First-principles data

Crystal & Symmetry & Theory & Density of states within about 0.4 eV of the Fermi level [states/eV per atom] \\
\hline
trigonal TaMoN$_2$ & P-3m1 & DFT (PBE) & 0.426 \\